Task: estimate the PET-OMat-S (machine-learned potential) result for In2Ga2As3Sb in P3m1.
Answer: V/N 28.4 Å^3/atom

Q: What does r²SCAN give for In$_{4}$Al$_{2}$P$_{5}$Sb in Cm?
A: The ΔH$_{f}$ is -0.38 eV atom⁻¹.

Q: What does optB86b-vdW give for ordered NbMoS$_{1.5}$Se$_{2.5}$ in P3m1 (remark: doubtful: it includes the strain energy of another functional's geometry)?
A: The ΔH$_{f}$ is -0.87 eV atom⁻¹.

Task: estimate the HSE result for gallium(III) nitride (GaN) in P6$_{3}$/mmc.
Answer: theoretical band gap 2.59 eV
When GaN (P63mc) is measured, the band gap is 3.39 eV (bulk).